First-principles data

With PBEsol on rescaled r2SCAN geometries, we obtain for a free-standing 1.14 nm thick (001) film of TaP in I41md (8 atomic layers, unlike faces with the top one Ta-terminated, with 9 F atoms/nm² adsorbed in an ordered layer on the top face, 300 K, current along the less conductive in-plane <100> axis) (remark: not checked against measurements; for the clean film: functionals differ widely on its moments) a ratio to the clean film's ballistic conductance (along the same crystal direction) of 0.557.